Calculated properties

Sr3PBr3 (Pm-3m, #221); DFT-HSE06; wavenumber of the lowest-lying optical phonon at the Brillouin zone centre (negative if imaginary) 32.37 cm^-1
Cu6TaVSe8 (P-4m2, #115); DFT-PBEsol; wavenumber of the lowest-lying optical phonon at the Brillouin zone centre (negative if imaginary) 38.36 cm^-1; lattice thermal conductivity (κ_xx + κ_yy + κ_zz)/3 at room temperature 5.713 W/(m·K); phonon thermal conductivity κ_ph in the plane normal to c at room temperature 5.738 W/(m·K); κ_ph ∥ c at room temperature 5.663 W/(m·K); average lattice thermal conductivity of the isotopically pure crystal at room temperature 5.777 W/(m·K)